Computed values

Task: estimate the r2SCAN result for tetragonal AgMg$_{2}$AlS$_{4}$ [I$\bar{4}$2m] (temp. 300 K).
Answer: ω at 50% κ$_{ph}$ accumulation (100 nm grains) 94 cm^-1 and ω at 90% κ$_{ph}$ accumulation (100 nm grains) 229 cm^-1

Task: estimate the r2SCAN result for tetragonal AgCu$_{2}$TaS$_{4}$ [P$\bar{4}$2m] (temp. 600 K).
Answer: ω at 50% κ$_{ph}$ accumulation (100 nm grains) 30 cm^-1 and ω at 90% κ$_{ph}$ accumulation (100 nm grains) 73 cm^-1